First-principles data

crystal & theory & remark & rate per path of hopping along the step's foot (25 °C) [s⁻¹] & rate per path of hopping along the step's foot (100 °C) [s⁻¹] & rate per path of hopping along the step's foot (250 °C) [s⁻¹] & rate per path of hopping along the step's foot (400 °C) [s⁻¹] \\
\hline
Zn adatom at a close-packed Nb(110) step & transition-state theory on r2SCAN+rVV10 with PBEsol's prefactor & this method missed its lab check on barriers; the program warned about an electronic state; the slab's magnetism may be an artefact & 6.2e+07 & 5.1e+08 & 5.7e+09 & 2.2e+10 \\